We ran PBEsol ΔSCF on r2SCAN+rVV10 geometries on an N atom (bonded to 2 H and N, and to Zn of the surface; donating an H bond to O; one of 2 alike) of intact adsorbed N2H4 on clean a-InGaZnO4 slab (adsorbed at a surface density of 0.86 × 10¹⁴ per cm²) (remark: its lab check passed, but had no case like this; one small patch, and a learned potential made the glass) and found that its N 1s binding energy (referenced to the vacuum level of the adsorbate-free surface, calibrated to one measured line) is 407.49 eV.

When a vacuum-separated Hf0.5Zr0.5O2 (111) slab containing 5 cation planes and constructed from the non-centrosymmetric orthorhombic structure (space group Pca2_1) (polar axis c, Hf and Zr in alternate planes, with 1 × (3 O replaced by 2 N) on each face per 45 Å² cell) is calculated with LDA on r2SCAN+rVV10 geometries (remark: not checked against measurements; includes the effect of the field from its faces' net charge), the surface excess energy per unit area, averaged over the top and bottom surfaces and referenced to the crystal and free NH3 and H2O at 0 K is 3.293 J/m^2, the formation energy relative to bulk monoclinic P21/c and gas-phase NH3 and H2O at 0 K is 976.1 meV per cation and the formation energy from the clean slab per 2 N substituted for 3 O (NH3 consumed, H2O released, negative if exothermic) is 4.822 eV.

When a surface Mo atom (bonded to 10 Mo, and to C of the adsorbate; level with the adsorbate-free surface's top heavy atom) beside intact adsorbed Ta(NMe2)5 on pristine Mo(110) (adsorbed at a surface density of 0.89 × 10¹⁴ per cm²) is calculated with r2SCAN+rVV10 (remark: partly dissociated, with a bond stretched by over 18%; at best metastable, as a reacted form is lower), the min. Mo-Mo bond distance is 2.65 Å, the Mo-Mo bond length (max) is 3.17 Å and the surface–adsorbate Mo–C bond length is 2.61 Å.

When C on O's site next to C on O's site in α-quartz SiO2 (P3221) (charge +1, spin 1/2, about C1 symmetry, nucleus: O with 2 Si at 1.57 to 1.64 Å, 2.87 Å from the atom with the most spin) is calculated with r2SCAN on HSE06 geometries (remark: this charge is never the stable one), the ¹⁷O C_Q is -4.64 MHz and the local spin population from Voronoi analysis is 0.040 electrons.

We ran rev-vdW-DF2//r2SCAN+rVV10 on SiCl4 adsorbed on fluorinated hexagonal La2O3(0001), with 15.0 F per nm² (molecularly adsorbed at 0.83 per nm²) (remark: not checked against measurements; one of several forms of this termination; the surface is metastable, as it has a lower form) and found that its binding energy to the surface (negative if bound) is -0.46 eV.

We ran CCSD(T)//ωB97X-D3(BJ) on the gas-phase dissociation LaH2(OH) → LaH(OH) + H (remark: not checked against measurements) and found that its bond cleavage energy at 0 K is 2.85 eV.

When a Si atom (bonded to 4 O at 1.61 to 1.65 Å; 2.5 Å into the amorphous SiO2 from the Si/SiO2 interface at the channel's lower face) in a stack of ZrO2/SiO2/Si(001) is calculated with r2SCAN ΔSCF on HSE06 geometries (remark: atoms' shifts narrowly missed their lab check; one small model of the interface; the frozen core made Si's shifts 12% too large in test molecules; includes this model's interface dipole), the ΔBE(Si 2p) vs. the mean in the Si interior is 3.27 eV.

We ran PBEsol on r2SCAN+rVV10 geometries on rutile TiO2 with 1 Ti replaced by Ge in a supercell of 8 formula units (P-1 film in (101) orientation, in-plane lattice locked to IrO2, ideal rutile coordinate system) (remark: this method missed its lab check) and found that its clamped-ion permittivity ε_∞,a is 7.04, its b-axis optical permittivity is 6.83 and its c-axis electronic dielectric constant is 8.21.

When one CH4 molecule in a-Si4O5N2 (most stable location in one simulation box, center-to-nearest-atom distance in undisturbed glass: 2.63 Å, shortest contact: H···O 2.17 Å) is calculated with r2SCAN on r2SCAN+rVV10 geometries (remark: not checked against measurements; a learned potential made the glass), the E_sol (vs. free gas, < 0 if bound) is 0.40 eV.

When orthorhombic NbRhSi (Pnma) (r2SCAN-relaxed structure, b < a < c) is calculated with LAK, the ballistic conductance per unit area across the (001) plane is 0.138 ×10¹⁵ S/m², the ballistic conductance per unit area across the (100) plane is 0.140 ×10¹⁵ S/m², the ballistic conductance per unit area across the (010) plane is 0.162 ×10¹⁵ S/m², the ballistic conductance per unit area across the (110) plane is 0.153 ×10¹⁵ S/m², the ballistic conductance per unit area across the (101) plane is 0.135 ×10¹⁵ S/m² and the ballistic conductance per unit area across the (011) plane is 0.160 ×10¹⁵ S/m².

When B2H6 on AlN(0001), top Al atoms three-quarters NH2-terminated and one-quarter NH3-terminated (molecularly adsorbed at 1.00 per nm²) is calculated with r2SCAN+rVV10 (remark: the slab has an unscreened polarization field), the smallest interatomic distance between non-bonded adsorbate H and surface H atoms is 2.06 Å and the largest change in d(B–H) from the free to the adsorbed molecule is 0.010 Å.

We ran DD-RSH-CAM on substitutional hafnium on the boron site (HfB) in cubic BAs (remark: this method missed its lab check) and found that its highest thermodynamically stable charge state is 1 e and its lowest stable defect charge state is -1 e.

We ran DFT (r2SCAN) on V_Ga-mediated Ge_Ga diffusion in GaN (path: the lowest for long-range travel within one plane, charge -2) (remark: a rival form or path lies close; not checked against measurements) and found that its migration volume (positive if pressure raises the barrier) is -3.8 Å3, its biaxial strain sensitivity of the activation energy for migration, (001) plane, tension positive is 79 meV/%, its min. dE_m/dε over orientations (uniaxial stress ∥ [100], tensile ε > 0) is -26 meV/% and its max. dE_m/dε over orientations (uniaxial stress ∥ [100], tensile ε > 0) is 132 meV/%.

We ran binary-encounter-Bethe (BEB) theory on Hartree-Fock orbitals with an ωB97M-V threshold on gaseous AsF3 (name: arsenic trifluoride) (remark: not checked against measurements) and found that its total electron impact ionisation cross-section at 200 eV is 5.00 Å², its total electron impact ionisation cross-section at 500 eV is 3.30 Å² and its total electron impact ionisation cross-section at 1000 eV is 2.10 Å².

We ran hybrid DFT (HSE06) on wurtzite GaN with Zn on 6.25% of the cation sites and compensating vacancies on 2.08% of the N sites (stress-free, one quasi-random Ga45Zn3N47 cell) (remark: not checked against measurements) and found that its √(C_33^D/ρ) is 7.94 km/s.

When the •Si≡Si3 defect near the Al2O3/Si(001) interface (0.9 Å into the Si from interface 1, the upper (001) face of Si against Al2O3, total charge 0, reaction: Si-H + H2O → Si-OH + H2) is calculated with DFT (r2SCAN) (remark: one path at one site in one model; not checked against measurements), the total-energy change from initial to final state is -0.31 eV.